Simulation summary

BaSc₂TiO₆ (barium scandium titanium oxide) (space group Imm2) by MACE-MPA-0+D3(BJ) (machine-learned potential) -> heat of formation -3.4 eV per atom
Sc₄InN₅ (scandium indium nitride) (space group R-3m), (0001) plane strained biaxially by +2.4%, remaining dimensions unchanged by PBE -> calculated minimum direct band gap 1.540 eV
AuAlSe₂ (gold aluminum selenide), two-dimensional crystal, in-plane ε_xx = ε_yy = +3% by LDA (remark: doubtful) -> ionization energy 5.6 eV
AlGa₂N₃ (aluminum gallium nitride) (space group P3m1) by PET-OMat-S (machine-learned potential) -> bulk modulus K 175 GPa
BaC₂Cl₂N₂PbS₂ (space group Pm), uniaxial strain ∥ [010]: -1.6% by PBEsol -> unit-cell parameter a 5.740 Å, lattice constant b 4.353 Å, cell length c 8.656 Å, crystallographic density D_x 4.138 g cm⁻³, avg. NN distance r_NN 1.952 Å, minimum first-shell coordination distance d_min of S 1.621 Å
monoclinic BaBiO₃ (space group C2/m), biaxially strained by +1.5% in the (001) plane by r2SCAN -> strain energy 3.869 meV per atom, mean biaxial stress (tension positive) 2.667 GPa
PtNi₃Al₄ intermetallic (space group P4/mmm), (001) plane strained biaxially by +2.4%, remaining dimensions unchanged by r2SCAN (remark: doubtful: it includes the strain energy of another functional's geometry) -> strain energy 34.00 meV per atom
SnC8Si (space group P1), P1 order with 80% unlike pairs by rev-vdW-DF2 (remark: doubtful: it includes the strain energy of another functional's geometry) -> total energy with respect to the Cm-ordered phase 16.48 meV per atom
SrTi₂HfO₆ (strontium titanium hafnium oxide) (space group R32) by PBE -> net magnetization 0.2 μ_B/atom
Mo₃InTe₃ (molybdenum indium telluride) (space group P6₃/m) by PBEsol -> average volume per atom 25 Å³/atom
CsCl (cesium chloride) (space group Pm-3m), biaxially strained by -4.5% in the (110) plane by PBE -> strain energy 16.17 meV per atom, mean biaxial stress (tension positive) -1.676 GPa
tetragonal O₃W (space group P4/ncc) by PET-OMat-S (machine-learned potential) (remark: doubtful) -> E − E(P-421m) -0.30 meV per atom
Co₅Ge₂Si₃ (space group P4/mmm) by PBEsol -> net magnetization 0.3 μ_B/atom
BaCaNb2O6 (space group Amm2) by PBEsol -> heat of formation -2.9 eV per atom
GeSi (space group Cm), uniaxial strain ∥ [100]: -3% by Tersoff (force field) -> strain energy 8.454 meV per atom, uniaxial tensile stress (negative in compression) -4.155 GPa
SSeSn₃Te (space group Imm2) by PBE -> crystallographic density D_x 5.724 g cm⁻³, avg. NN distance r_NN 2.921 Å, unit-cell parameter a 4.289 Å, lattice constant b 6.144 Å, cell length c 13.10 Å, average nearest-neighbor distance at the 6-coordinate Sn site 3.071 Å